{"formula": "acetylacetone (enol) adsorbed on fluorinated β-Ga2O3(010), with 2.9 terminal F and 8.7 bridging F per nm²", "case": "molecularly adsorbed at 0.73 per nm²", "xc": "r2SCAN+rVV10", "remark": "the surface is metastable, as it has a lower form", "shortest O_ads–Ga_surf bond distance [angstrom]": 1.93, "shortest hydrogen bond donated by the adsorbate's O-H group, H···F distance [angstrom]": 1.96}